Sr2IrPdN in #123, 193Ir Mössbauer spectrum by r²SCAN -> quadrupole splitting (Ir) -9.74 mm/s, field gradient Vzz (Ir) -63.1 ×10²¹ V/m², field gradient's asymmetry (Ir) 0.00
La4Rh2Au in I-42d, 197Au Mössbauer spectrum by r²SCAN -> quadrupole splitting (Au) -2.18 mm/s, field gradient Vzz (Au) -20.6 ×10²¹ V/m², field gradient's asymmetry (Au) 0.00
Co3Ir in #47, 193Ir Mössbauer spectrum by r²SCAN -> quadrupole splitting (Ir) -1.76 mm/s, field gradient Vzz (Ir) -10.3 ×10²¹ V/m², field gradient's asymmetry (Ir) 0.81
SrAu4In6 in #121, 197Au Mössbauer spectrum by r²SCAN -> quadrupole splitting (Au) 1.22 mm/s, field gradient Vzz (Au) 10.6 ×10²¹ V/m², field gradient's asymmetry (Au) 0.75
Ag5AuTe6 in #12, 197Au Mössbauer spectrum by r2SCAN+rVV10 -> quadrupole splitting (Au) -0.72 mm/s, field gradient Vzz (Au) -6.83 ×10²¹ V/m², field gradient's asymmetry (Au) 0.03
Ba2AuBi3 in #25, 197Au Mössbauer spectrum by r2SCAN+rVV10 -> quadrupole splitting (Au) 2.90 mm/s, field gradient Vzz (Au) 25.3 ×10²¹ V/m², field gradient's asymmetry (Au) 0.70
Pd5AuSn4 in Immm, 197Au Mössbauer spectrum by r²SCAN -> quadrupole splitting (Au) -0.67 mm/s, field gradient Vzz (Au) -6.24 ×10²¹ V/m², field gradient's asymmetry (Au) 0.33
CoIr2Ge4 in #12, 193Ir Mössbauer spectrum by r²SCAN -> quadrupole splitting (Ir) 2.84 mm/s, field gradient Vzz (Ir) 18.1 ×10²¹ V/m², field gradient's asymmetry (Ir) 0.32